SrZnPtO₄ [P2/m]
functional: DFT-LDA
remark: doubtful: it includes the strain energy of another functional's geometry
ΔH_mix relative to Zn₂PtO₄ (Cmmm) and Sr₂PtO₄ (Cmmm): -39.60 meV/atom